Computed values

At the PBEsol level, zinc-blende gallium antimonide (F-43m) (pressure: 1 GPa) shows a K_0 of 56 GPa. Measurements on GaSb (4-coordinated, F-43m) at ambient pressure find a bulk modulus of 56.1 GPa.

According to EAM (force field), Ti2PtAl (P3m1) (remark: doubtful: it relaxed to a cell whose proportions differ from the given one's by over 8%) has a K_0 of 124 GPa.

At the LDA level, tetragonal Ti2HfC3 (I4/mmm) shows a K_0 of 270 GPa.

According to PBEsol, wurtzite boron phosphide (biaxially strained by +1.6% in the (11-20) plane) has a K_0 of 152 GPa. As measured, unstrained BP (F-43m) has a bulk modulus of 169 GPa.

At the PET-OMAD-S (machine-learned potential) level, L12 ZrIr3 (Pm-3m) shows a K_0 of 263 GPa.

At the PBEsol level, Heusler ScAu2In shows a K_0 of 121 GPa.

According to r2SCAN, rhombohedral RuAl6 (R-3) has a K_0 of 129 GPa.

According to PBEsol, monoclinic FeSeS (P2/m) (m/n superlattice, m = 1, n = 1) has a K_0 of 149 GPa.

According to PBEsol, cubic boron arsenide (pressure: 12 GPa) has a K_0 of 187 GPa. In experiments on BAs (cubic, F-43m) at ambient pressure, the bulk modulus is 148 GPa.

At the PBEsol level, rhombohedral BeZnSeTe (R3m) shows a K_0 of 62 GPa.

At the PBEsol level, fcc calcium shows a K_0 of 18 GPa. In experiments on it, the bulk modulus is 17.6 GPa.

At the PET-OMat-S (machine-learned potential) level, cubic RuCoSi (F-43m) shows a K_0 of 166 GPa.

At the PBEsol level, Mg2SiSe4 (Fd-3m) shows a K_0 of 64 GPa.

According to PET-OMAD-S (machine-learned potential), tetragonal PdHg2 (P4/mmm) has a K_0 of 83 GPa.

At the PET-OMAD-S (machine-learned potential) level, InN (F-43m) shows a K_0 of 131 GPa. Experiment gives InN (wurtzite, P63mc) a bulk modulus of 125.5 GPa (X-ray diffraction).

According to r2SCAN, tetragonal Ti4CN3 (P4/mmm) has a K_0 of 288 GPa.

According to PBEsol, tetragonal TaNbAg2 (P4/mmm) has a K_0 of 172 GPa.

At the r2SCAN level, hexagonal Zr2HfC (P6_3/mmc) shows a K_0 of 128 GPa.

According to PET-OMAD-S (machine-learned potential), Hf2ZrB6 (R-3m) has a K_0 of 228 GPa.

According to GFN1-xTB (tight binding), tetragonal B3N2P (I-4m2) has a K_0 of 277 GPa.

At the PBEsol level, ScAlN2 (R3m) (-1.6% uniaxial strain along [1-100]) shows a K_0 of 170 GPa.

According to PBEsol, cubic AuAl2 (purple plague) (Fm-3m) (at the lattice parameters of PtAl2) has a K_0 of 147 GPa.

According to GFN1-xTB (tight binding), cubic B4P3N (P-43m) has a K_0 of 196 GPa.

According to PBEsol, tetragonal NaZnAs (P4/nmm) has a K_0 of 43 GPa.